Calculated properties

Cd₂ZnV (P4/mmm, #123)
functional: PBEsol+DMFT
largest long-lived d-shell local moment in the paramagnetic state: 3.430 μB
largest unscreened (instantaneous) d-shell local moment: 3.687 μB

SnZn₄GeO₈ (C2/m, #12)
functional: r²SCAN
remark: doubtful
hole effective mass (harmonic mean over directions): 2.491 m₀

Ti2CoNi2Si4 (P-3m1)
functional: PBEsol
V/N: 14 Å3/atom

Zr2C (P-3m1)
functional: LDA
computed band gap: 0.0 eV

CClN (R3m, #160)
functional: rVV10
hole effective mass (harmonic mean over directions): 1.728 m₀
G_Hill: 5.80 GPa
isotropic Young's modulus in the Voigt–Reuss–Hill (VRH) scheme: 15.06 GPa
C11: 15.91 GPa
C12: 6.84 GPa

Au₂RbCsSSe (Amm2, #38)
functional: r²SCAN
electron effective mass m*: 0.31 m₀

Na2SnF6 (P-31m)
functional: PBEsol
bulk elastic modulus: 44 GPa

InSb3S2Te4 (Pm), -1% biaxial strain in the (001) plane
functional: rev-vdW-DF2
V/N: 30 Å3/atom